Computed values

A neutral Al vacancy defect in Ni6AlTe2 in Cm (36-atom cell) was studied in r2SCAN, where its mean outward shift of the defect site's first shell of neighbours equals -0.072 Å and its largest shift of a host atom equals 0.156 Å.
The (101) surface of Si4C in I41/amd (10.4 Å film) was studied in Tersoff (force field), where its surface energy equals 1.3 J/m2.
Within r2SCAN, ScSeS (001) in C2/m (15.1 Å film) is found to have a surface energy of 0.4 J/m2.
The (110) surface of Ta9Nb2 in C2/m (8.9 Å film) was studied in LDA, where its density of states within about 0.2 eV of the Fermi level equals 1.216 states/eV per atom.
A neutral Mg vacancy defect in MgLaGa2Al in I-4m2 (25-atom cell, from the pure elements) was studied in r2SCAN, where its formation energy equals 1.0 eV.
Within r2SCAN, BaZnIn4 (110) in Cmcm (4.5 Å film) is found to have a mean distance to the nearest neighbour of 2.930 Å, a distance between the film's outermost nuclei of 3.432 Å and a shortest distance between two atoms of 2.740 Å.
Within PBEsol, Ca3NiAl3Si2 in P-62m is found to have a bulk modulus of 74 GPa.
Within PBEsol, NbW2Mo8 (110) in C2/m (8.3 Å film) is found to have a density of states within about 0.2 eV of the Fermi level of 0.923 states/eV per atom.
Within r2SCAN, a Ba-on-Sr substitution in Sr2Pd3 in C2/c (1 in 12) is found to have a substitution energy of 0.1 eV.
Pd2Cu2InSn (100) in I4mm (7.5 Å film) was studied in vdW-DF2 (remark: doubtful: it includes the strain energy of another functional's geometry), where its surface energy equals 0.7 J/m2.
MgSc2Pd4Sn (11-20) in R-3m (4.6 Å film) was studied in HSE06 (remark: doubtful: it includes the strain energy of another functional's geometry), where its surface energy equals 1.2 J/m2.
Ti2NbZn in I4/mmm was studied in PET-MAD-S 1.6 (machine-learned potential), where its formation energy equals -0.1 eV/atom.
Within PBEsol, Ga2AlAsSe3 in Cm is found to have a bulk modulus of 41 GPa.
Within r2SCAN+SOC, Y2AgSe in Cmcm (remark: doubtful: it includes the strain energy of another functional's geometry) is found to have a formation energy of -1.2 eV/atom.
Within HSEsol, a (010)-oriented surface of barium manganese fluoride (BaMnF4) in Cmc21 (15.1 Å film) (remark: not the ground state; doubtful: it includes the strain energy of another functional's geometry) is found to have a surface energy of 0.3 J/m2.
Within mBEEF, Au3Cu in Pm-3m is found to have a density of states within about 0.4 eV of the Fermi level of 0.288 states/eV per atom.